First-principles data

When t-BaTiO3, 180° domain wall, (110) wall plane (out-of-plane-polarized, biaxial in-plane strain ε∥ = -3%) is calculated with LDA on r2SCAN+rVV10 geometries (remark: not checked against measurements), the wall energy is 43.9 mJ/m².
We ran PBEsol (partly with r2SCAN force constants) + T-matrix and Boltzmann transport on Au on Zn's site in wurtzite ZnO (P63mc) (charge -1, Au relaxed off the site, no free-carrier scattering, 1e20 defects/cm³) (remark: the same calculation in r2SCAN missed its lab check on dopants that give free carriers) and found that its mean phonon-defect scattering rate from the mass change alone (1.5 THz) is 12 ns⁻¹, its mean phonon-defect scattering rate from the mass change alone (2 THz) is 97 ns⁻¹, its mean phonon-defect scattering rate from the mass change alone (3 THz) is 28 ns⁻¹ and its mean phonon-defect scattering rate from the mass change alone (4 THz) is 23 ns⁻¹.
We ran LAK on Ni2GeP (Pbcm) (r2SCAN structure, axes c < b < a) and found that its product ρλ of resistivity and mean free path (constant mean free path, along a) is 12.7 ×10⁻¹⁶ Ω m², its product ρλ of resistivity and mean free path (constant mean free path, along b) is 9.58 ×10⁻¹⁶ Ω m², its product ρλ of resistivity and mean free path (constant mean free path, along c) is 9.49 ×10⁻¹⁶ Ω m² and its product ρλ of resistivity and mean free path (constant mean free path, from the conductivity's mean over directions) is 10.4 ×10⁻¹⁶ Ω m².
We ran PBE0-D3(BJ)/SMD//B3LYP-D4 with 12 explicit outer waters on the reaction of [VO2(H2O)4]⁺ with H3PO4 in water to give [VO2(H3PO4)(H2O)3]⁺ and H2O (ligand, in any protonation state: phosphate) (remark: not checked against measurements, and ωB97M-V/SMD's mean absolute error on binding constants is 1.8 log units; a species often fell apart among outer waters) and found that its log10 of the equilibrium constant at 25 °C is -2.9.